Calculated properties

LDA (rigid bands) gives F|Si3|CN at +2% strain with 20×10¹² electrons per cm² a Stark shift of the gap of 12 meV, a gate voltage of 0.283 V and a capacitance-equivalent thickness of 1.83 nm.